- w-Al0.67Sc0.33N:B with B at 2.08% of cation sites, relaxed lattice parameters and positions (zero stress), one Al31Sc16BN48 SQS, no configurational averaging: r²SCAN piezoelectrically stiffened longitudinal sound velocity along the c axis 8.87 km s⁻¹
- gas-phase ion-pair formation e⁻ + MoO2(Me-amd)2 → MoO(Me-amd)2⁺ + O⁻ + e⁻, Me-amd: N,N'-dimethylacetamidinato: B2GP-PLYP-D3(BJ)//ωB97X-D3(BJ) (remark: not checked against measurements) thermochemical onset at 0 K 9.54 eV
- fluorine at the Σ3 (111)[1-10] symmetric tilt grain boundary in fcc rhodium, solute concentration at the boundary of 1 atom/0.75 nm²: RPBE (remark: only its sign in r2SCAN was checked against measurements) Rice-Wang strengthening energy per solute atom (positive = strengthening, negative = embrittling), solute left at its as-cleaved site -2.64 eV
- underdense amorphous InGaZnO4 of density 4.75 g/cm³, O atom (bonded to 2 In and 1 Ga at 1.82 to 2.17 Å), defect-free, melt-quenched sample 5: r2SCAN with semicore states (remark: such values missed their lab check; a learned potential made the glass) NQCC C_Q for ¹⁷O 4.90 MHz
- gas-phase abstraction Cu(acac)2 + CH3 → Cu(CH3C(O)CHC(CH2)O)(acac) + CH4, acac: acetylacetonate: ωB97M-V//ωB97X-D3(BJ) Eckart tunneling correction factor for the highest transition state at 100 °C 7.4, Eckart tunneling correction factor for the highest transition state at 200 °C 3.2, Eckart tunneling correction factor for the highest transition state at 300 °C 2.2, Eckart tunneling correction factor for the highest transition state at 400 °C 1.8
- gas-phase reaction Os(PF3)3 → Os(PF3)2 + PF3: a collision-limit estimate on ωB97M-V//PBE0-D3(BJ) (remark: not checked against measurements; a ground state's spin is unsure) log10 of the upper-bound first-order rate constant (s⁻¹) in the high-pressure limit at 200 °C -3.5, log10 of the upper-bound first-order rate constant (s⁻¹) in the high-pressure limit at 300 °C 0.4, log10 of the upper-bound first-order rate constant (s⁻¹) in the high-pressure limit at 400 °C 3.1
- a-InZnO (In:Zn = 1:1), O atom (bonded to 2 In and 2 Zn; 2.85 Å from the defect) at an O vacancy holding one H (charge -1; as H on metal; the missing O was bonded to 3 In and 1 Zn; nearest metals In at 1.7 Å, In at 2.3 Å, In at 2.5 Å, In at 2.5 Å and Zn at 3.5 Å): LAK on r2SCAN geometries (remark: such values missed their lab check; a learned potential made the glass; it may ionize in a larger cell; metals trap two of the electrons, and in HSE06 such forms are almost never as stable as charge +1) NQCC C_Q for ¹⁷O -1.32 MHz
- (Mg, Nb) co-doped layered hexagonal GaN with 4.17% Mg and 2.08% Nb on the cation sites, layers held flat, relaxed lattice parameters and positions (zero stress), one Ga45Mg2NbN48 SQS, no configurational averaging: LDA (remark: not checked against measurements) a-axis lattice constant 3.294 angstrom, unit-cell edge c 4.655 angstrom
- the gas-phase dissociative electron attachment e⁻ + Mg(SiH3)Cl → MgCl + SiH3⁻: ωB97M-V//ωB97X-D3(BJ) (remark: not checked against measurements) thermochemical onset at 0 K 1.17 eV
- aqueous [Ir(OH)6]²⁻, octahedral, doublet: B3LYP-D4/C-PCM with no outer waters shortest distance from Ir to a coordinated hydroxide oxygen 1.999 angstrom, maximum Ir–OH bond distance 2.061 angstrom
- β-Si3N4, substitutional Au impurity at the Si site, charge -2, spin 1/2, about C1 symmetry, nucleus: Au with 4 N at 2.04 to 2.16 Å, part of the defect and with the most spin: r2SCAN on HSE06 geometries (remark: transition-metal guests' couplings missed their lab check; the orbital term is left out, and may be large) ¹⁹⁷Au isotropic hyperfine coupling constant -31.4 MHz, axial hyperfine constant b of the ¹⁹⁷Au nucleus (where A∥ = a + 2b) 22.2 MHz
- diffusion of the interstitial N in bulk θ-CuAl2: r²SCAN (remark: not checked against measurements) migration activation energy 1.77 eV
- wz-Al0.75Sc0.25N with Zr and compensating vacancies on 6.25% and 2.08% of the cation lattice sites, respectively, (0001) film, equibiaxial strain +1%, one SQS realization, cell contents Al32Sc12Zr3N48: r2SCAN+rVV10 (remark: not checked against measurements) a-axis lattice constant 3.308 angstrom, unit-cell edge c 4.874 angstrom
- trigonal Bi2Pt (P31m, No. 157), r2SCAN lattice parameters and atomic positions: r2SCAN+SOC (remark: without dispersion, so weakly bound layers or chains may lie too far apart) Fermi velocity averaged over the Fermi surface 5.29 ×10⁵ m/s
- beta-SiC, substitutional Au impurity at the C site, 1E20 defects/cc, defect charge +3, free-carrier scattering off: r2SCAN + T-matrix and Boltzmann transport (remark: this method missed its lab check on dopants that give free carriers) phonon thermal conductivity at room temperature with the defect's mass mismatch but unchanged force constants 165 W/mK
- gas-phase reaction BaCl2 → BaCl + Cl: ωB97M-V//PBE0-D3(BJ) (remark: not checked against measurements) bond dissociation energy at 298 K (as an enthalpy) 496.0 kJ/mol, ΔG_rxn at 298 K and 1 bar 464 kJ/mol, ΔG_rxn at 500 K and 1 bar 441 kJ/mol, ΔG_rxn at 700 K and 1 bar 417 kJ/mol